First-principles data

C3GeSi2 [Cm, No. 8] (ε_biax = +0.8% in the (100) plane) was studied in r²SCAN, where its unit-cell edge length a equals 31.16 Å, its lattice parameter b equals 3.153 Å, its lattice parameter c equals 5.459 Å, its crystallographic density D_x equals 4.146 g/cm^3, its average nearest-neighbor distance equals 1.902 Å and its shortest bond length from Ge to its first coordination sphere equals 1.945 Å.